gaseous Sc(acnac)3, acnac: 4-methylamino-3-penten-2-onato | PBE0-D3(BJ) | min. d(Sc-N) (central atom–ligand): 2.229 Å | longest center-to-ligand Sc-N distance: 2.257 Å | min. d(Sc-O) (central atom–ligand): 2.045 Å | longest center-to-ligand Sc-O distance: 2.075 Å | intrinsic atomic orbital charge on the central Sc: 1.41 e | Bader partial charge on the Sc centre: 2.16 e
lone scandium (Sc) atom on free-standing monolayer h-BN with a six-atom vacancy (one ring) singly H-terminated at each of 6 rim atoms, at the top of the penetration barrier | r²SCAN+rVV10 | shortest Sc–N distance d<sub>min</sub>: 2.44 Å | E<sub>def</sub>(sheet): 2.51 eV
gaseous Sc(iPr-amd)3, iPr-amd: N,N'-diisopropylacetamidinato | PBE0-D3(BJ) | min. d(Sc-N) (central atom–ligand): 2.189 Å | longest center-to-ligand Sc-N distance: 2.216 Å | intrinsic atomic orbital charge on the central Sc: 1.36 e | Bader partial charge on the Sc centre: 2.11 e